Computed values

| Crystal | Symmetry | Method | Bulk modulus [GPa] |
|---|---|---|---|
| Sc3RuGaAl2Ge2 | No. 38 | PBEsol | 111 |
| Hf2Ir | No. 139 | PET-MAD-S 1.6 (machine-learned potential) | 141 |
| HfVW2 | No. 65 | PBEsol | 220 |
| Pt2NiSi6 | No. 164 | SevenNet-l3i5 (machine-learned potential) | 139 |
| KLiTe | P-6m2 | WC | 19 |
| Ni4Al3Ge | No. 229 | HSE06 | 176 |
| LaTi2MgC | No. 123 | HSE06 | 95 |
| CsTlO2 | No. 166 | PBEsol | 79 |